DFT results

With SevenNet-0 (machine-learned potential), we obtain for Ta4NiAl11 [C222, No. 21] (+1% (001) biaxial strain) an energy relative to the unstrained structure of 2.135 meV atom⁻¹ and a mean in-plane stress σ∥ (positive = tensile) of 2.152 GPa. With PBE, we obtain for Ba2ZrTiO6 [Fm-3m, No. 225] (+4.5% (001) biaxial strain) an energy relative to the unstrained structure of 47.47 meV atom⁻¹ and a mean in-plane stress σ∥ (positive = tensile) of 11.26 GPa. Calculations on Zr7P4O8 [P-1] (+0.5% uniaxial strain along [010]) with SevenNet-0 (machine-learned potential) yield an energy relative to the unstrained structure of 0.071 meV atom⁻¹ and a stress along the uniaxial loading direction (positive for tension) of 0.272 GPa. With GFN1-xTB (tight binding), we obtain for WTi4C5 [R-3m] (+3.6% uniaxial strain along [0001], other dimensions held) an energy relative to the unstrained structure of 15.79 meV atom⁻¹ and a stress along the uniaxial loading direction (positive for tension) of 14.03 GPa. With PET-OMat-S+D3(BJ) (machine-learned potential), we obtain for InI (indium(I) iodide) [Cmcm, No. 63] (uniaxial [010] strain of +1.6%) an energy relative to the unstrained structure of 0.828 meV atom⁻¹ and a stress along the uniaxial loading direction (positive for tension) of 0.446 GPa. Calculations on 1T-tin(IV) selenide [P-3m1, No. 164] ((0001) biaxial strain, ε∥ = +2.4%, ε⊥ = 0) with PET-OMAD-S+D3(BJ) (machine-learned potential) yield an energy relative to the unstrained structure of 12.08 meV atom⁻¹ and a mean in-plane stress σ∥ (positive = tensile) of 3.252 GPa. With PET-OMAD-S (machine-learned potential), we obtain for WMo3N4 [P2/m, No. 10] ((010) biaxial strain, ε∥ = +2.4%, ε⊥ = 0) an energy relative to the unstrained structure of 28.70 meV atom⁻¹ and a mean in-plane stress σ∥ (positive = tensile) of 18.66 GPa. Calculations on CdHgZnS3 [P3m1, No. 156] (+2.25% shear deformation between [1-100] and [11-20]) with PBEsol yield an energy relative to the unstrained structure of 0.822 meV atom⁻¹ and a stress in shear of 0.510 GPa. With EAM (force field), we obtain for TaMo [Cmmm, No. 65] (-0.8% (001) biaxial strain) an energy relative to the unstrained structure of 2.553 meV atom⁻¹ and a mean in-plane stress σ∥ (positive = tensile) of -3.120 GPa. With WC, we obtain for rock-salt indium(III) nitride (+1.5% shear deformation between [110] and [001]) (remark: doubtful: it includes the strain energy of another functional's geometry) an energy relative to the unstrained structure of 1.071 meV atom⁻¹. With MACE-MPA-0 (machine-learned potential), we obtain for AuPb4 [Ccce, No. 68] (+5.4% shear deformation between [100] and [001]) an energy relative to the unstrained structure of 3.096 meV atom⁻¹ and a stress in shear of 0.619 GPa. Calculations on ferberite (iron(II) tungstate) [P2/c, No. 13] (+2.25% shear deformation between [100] and [010]) with MACE-MPA-0 (machine-learned potential) yield an energy relative to the unstrained structure of 0.519 meV atom⁻¹ and a stress in shear of 0.625 GPa. Calculations on ScInAl2O6 [R3, No. 146] (uniaxial [0001] strain of -3%) with SevenNet-0 (machine-learned potential) yield an energy relative to the unstrained structure of 5.624 meV atom⁻¹ and a stress along the uniaxial loading direction (positive for tension) of -5.800 GPa. With PET-OMAD-S (machine-learned potential), we obtain for Ag2GaAlS4 [I-4] (+2.4% biaxial strain in the (001) plane) an energy relative to the unstrained structure of 4.242 meV atom⁻¹ and a mean in-plane stress σ∥ (positive = tensile) of 1.342 GPa. Calculations on CaF2-type cobalt disilicide (-2% (001) biaxial strain) with PET-OMat-S (machine-learned potential) yield an energy relative to the unstrained structure of 8.617 meV atom⁻¹ and a mean in-plane stress σ∥ (positive = tensile) of -4.884 GPa. Calculations on Sn5SiGe6 [P31m, No. 157] (+1% (0001) biaxial strain) with PW91 yield an energy relative to the unstrained structure of 1.893 meV atom⁻¹ and a mean in-plane stress σ∥ (positive = tensile) of 1.084 GPa. Calculations on MnFe2Ni9 [P4/mmm, No. 123] (+0.5% (001) biaxial strain) with MEAM (force field) yield an energy relative to the unstrained structure of 0.451 meV atom⁻¹ and a mean in-plane stress σ∥ (positive = tensile) of 1.277 GPa. Calculations on GeSiN2O [P21, No. 4] (uniaxial [010] strain of +2%) with PET-OMAD-S (machine-learned potential) yield an energy relative to the unstrained structure of 4.259 meV atom⁻¹ and a stress along the uniaxial loading direction (positive for tension) of 5.272 GPa. With SevenNet-0 (machine-learned potential), we obtain for MnP-type nickel monosilicide (uniaxial [010] strain of -0.5%) an energy relative to the unstrained structure of 0.024 meV atom⁻¹ and a stress along the uniaxial loading direction (positive for tension) of -0.102 GPa. Calculations on In4PSb3 [P3m1, No. 156] (-1.6% (0001) biaxial strain) with PET-OMAD-S (machine-learned potential) yield an energy relative to the unstrained structure of 4.748 meV atom⁻¹ and a mean in-plane stress σ∥ (positive = tensile) of -1.482 GPa. With PET-MAD-S 1.6 (machine-learned potential), we obtain for Ca4PBiO [I4mm, No. 107] (-0.5% (100) biaxial strain) an energy relative to the unstrained structure of 0.424 meV atom⁻¹ and a mean in-plane stress σ∥ (positive = tensile) of -0.558 GPa. With MACE-MPA-0+D3(BJ) (machine-learned potential), we obtain for tetragonal CsAuCl3 perovskite [I4/mmm, No. 139] (uniaxial [001] strain of +2.4%) an energy relative to the unstrained structure of 2.041 meV atom⁻¹ and a stress along the uniaxial loading direction (positive for tension) of 0.855 GPa. Calculations on RhSb3 [Im-3] (-2.4% biaxial strain in the (001) plane) with MACE-MPA-0 (machine-learned potential) yield an energy relative to the unstrained structure of 22.02 meV atom⁻¹ and a mean in-plane stress σ∥ (positive = tensile) of -6.011 GPa. With PBE, we obtain for TiSnS4 [Imma] (-4.5% biaxial strain in the (001) plane, other dimensions held) an energy relative to the unstrained structure of 32.03 meV atom⁻¹ and a mean in-plane stress σ∥ (positive = tensile) of -5.421 GPa.